Calculated properties

AgMg2InS4 in Pmn2_1, No. 31 by r2SCAN => magnetic moment 0.00 μB/atom
full-Heusler Fe2NbAl in Fm-3m, No. 225 by r2SCAN => ρ_calc 7.58 g/cm3, formation energy ΔEcp relative to the most competing phases 17 meV atom⁻¹, E_coh 5.06 eV per atom
K4BeBi2 in R-3m, No. 166 by r²SCAN+rVV10, from the elastic constants => polycrystalline P-wave velocity VP 2.50 km s⁻¹, vt (polycrystal) 1.26 km s⁻¹, elastic Debye temperature 114 K
YOBr in C2/m, No. 12 by r²SCAN+D4 => ρ_calc 4.42 g/cm3, formation energy ΔEcp relative to the most competing phases 43 meV atom⁻¹
SmPtSi in I4_1md, No. 109 by r2SCAN => ρ_calc 9.96 g/cm3, formation energy ΔEcp relative to the most competing phases -58 meV atom⁻¹, density of states at the Fermi level 0.62 per eV per atom
ZrBeB in P-6m2 by PBEsol, harmonic => lowest non-acoustic phonon frequency at Γ using the PBEsol functional (negative values denote imaginary modes) 332 cm-1, highest zone-centre vibrational frequency in PBEsol neglecting LO–TO splitting 704 cm-1, PBEsol frequency of the softest cell-doubling mode (negative values denote imaginary modes) 180 cm-1, PBEsol frequency of the most unstable phonon mode (negative, or 0 if no mode is unstable) 0 cm-1, upper edge of the PBEsol phonon spectrum 710 cm-1, centroid of the PBEsol phonon density of states 415 cm-1
α-CsPbI3 in Pm-3m by r²SCAN+rVV10 => electron effective mass 0.21 mₑ
Cs2AgYCl6 in Fm-3m, No. 225 by r²SCAN+rVV10 => magnetic moment 0.00 μB/atom